{"formula": "AsSbSTe2", "case": "two-dimensional crystal, at an in-plane biaxial strain of +1.6%", "xc": "GGA-PBE", "remark": "doubtful", "EA [eV]": 4.76}
{"formula": "Li2TaNbO6(010) surface", "sg": "Amm2, #38", "case": "9.8 Å slab", "xc": "GGA-PBEsol", "EA [eV]": 4.50}
{"formula": "SnSi7(010) surface", "sg": "Cmm2, #35", "case": "slab thickness 14.3 Å, H-passivated", "xc": "GGA-PBEsol", "EA [eV]": 4.01}
{"formula": "Ge2CO2", "sg": "I-4m2, #119", "case": "two-dimensional crystal, N = 5 layers", "xc": "SCAN", "EA [eV]": 5.81}
{"formula": "InGaAlAs3(11-20) surface", "sg": "P3m1, #156", "case": "4.1 Å slab", "xc": "LDA", "EA [eV]": 3.93}
{"formula": "Si3GeSn2(100) surface", "sg": "Imm2, #44", "case": "slab thickness 8.2 Å, H-passivated", "xc": "GGA-PBEsol", "EA [eV]": 3.64}
{"formula": "TiO2(B)", "sg": "C2/m, #12", "case": "(100)-oriented surface, 11.8 Å slab", "experiment": "TiO2 (phase not stated): electron affinity 4 eV", "xc": "vdW-DF-cx", "EA [eV]": 4.72}
{"formula": "Ga2NAs(11-20) surface", "sg": "R3m, #160", "case": "5.4 Å slab", "xc": "PBEsol+D3", "EA [eV]": 4.60}